Computed values

| compound | space group | case | method | remark | substitutional energy [eV] |
|---|---|---|---|---|---|
| Cu2CdGeSTe3 | Cm, No. 8 | substitutional I on the Te site (site 1 of 2), sublattice concentration 1/12 | SevenNet-0 (machine-learned potential) | - | -0.23 |
| Ca2SnO4 | Pbam | Pt substituting for Sn, 1 in 4 | r2SCAN+SOC | doubtful: it includes the strain energy of another functional's geometry | 3.56 |
| α-KTe | - | substitutional Sr on the K site (site 1 of 2), sublattice concentration 1/18 | PET-OMat-S (machine-learned potential) | - | -1.30 |
| stannite Cu2HgSiTe4 | I-42m, No. 121 | substitutional Ag on the Hg site, sublattice concentration 1/5 | hybrid DFT (HSE06) | doubtful | 0.40 |
| La2Pt3AgSn4 | P-4m2, No. 115 | substitutional Ge on the Sn site (site 2 of 3), sublattice concentration 1/16 | DFT-PBEsol | - | 0.01 |
| chalcopyrite CuGaTe2 | - | substitutional Bi on the Cu site, sublattice concentration 1/8 | OFR2 | doubtful: it includes the strain energy of another functional's geometry | 2.82 |
| Mg4La2RhAg | Amm2 | Y substituting for La (13-fold site), 1 in 8 | PET-OMat-S (machine-learned potential) | - | 0.08 |
| BaPt2P | I41/amd | As substituting for P, 1 in 8 | DFT (r2SCAN) | - | 0.53 |
| Nb6PtAg | Pm-3, No. 200 | substitutional Li on the Ag site, sublattice concentration 1/4 | PET-OMAD-S (machine-learned potential) | - | 0.35 |
| W | Pm-3n | In substituting for W (12-fold site), 1 in 32 | hybrid DFT (HSE06) | - | 2.09 |
| TaNi6Zn | P4/mmm, No. 123 | substitutional W on the Ta site, sublattice concentration 1/4 | MACE-MPA-0 (machine-learned potential) | - | 1.10 |
| NbW4Mo | C2/m, No. 12 | substitutional Ta on the W site (next to 2 Mo, 1 Nb and 5 W), sublattice concentration 1/24 | DFT-PBEsol | - | -0.24 |
| Zr4NiSn | P4/mcc, No. 124 | substitutional Pb on the Sn site, sublattice concentration 1/4 | hybrid DFT (HSE06) | - | 0.84 |
| Ga3Al4N7 | Cm | Ge substituting for Ga (site 1 of 3), 1 in 6 | DFT (LDA) | doubtful: it includes the strain energy of another functional's geometry | 2.32 |
| HfZr2SnS8 | P3m1, No. 156 | substitutional Cl on the S site (site 1 of 8), sublattice concentration 1/24 | DFT (LDA) | doubtful: it includes the strain energy of another functional's geometry | -0.36 |
| AlB2-type NbB2 | P6/mmm, No. 191 | substitutional Fe on the Nb site, sublattice concentration 1/8 | DFT-PBEsol | doubtful: this method may have relaxed the cell to another structure than the given one | 2.38 |
| InSbSnS | R3m | Mg substituting for In, 1 in 8 | DFT (r2SCAN) | doubtful | -0.39 |
| LiSrBO3 | P21/c, No. 14 | substitutional Ge on the B site, sublattice concentration 1/4 | rev-vdW-DF2 | doubtful: it includes the strain energy of another functional's geometry | 4.58 |
| Ba5Hf4S13 | I4/mmm | Pb substituting for Ba (site 2 of 3), 1 in 10 | r2SCAN+rVV10 | - | 4.84 |
| L12 TaRh3 | Pm-3m, No. 221 | substitutional Mo on the Ta site, sublattice concentration 1/8 | BEEF-vdW | doubtful: it includes the strain energy of another functional's geometry | 1.56 |
| L12 TiPt3 | Pm-3m, No. 221 | substitutional Ag on the Ti site, sublattice concentration 1/8 | MACE-MPA-0 (machine-learned potential) | - | 2.75 |
| TaNi3 | P63/mmc, No. 194 | substitutional vanadium on the Ta site, sublattice concentration 1/6 | GAM | - | 0.52 |
| BaCaPtAl | R3m, No. 160 | substitutional K on the Ba site, sublattice concentration 1/7 | MS1 | doubtful: it includes the strain energy of another functional's geometry | 0.68 |
| Cr3C2 | Cmcm, No. 63 | substitutional Mn on the Cr site (site 1 of 2), sublattice concentration 1/18 | hybrid DFT (HSE06) | doubtful: it includes the strain energy of another functional's geometry | 1.00 |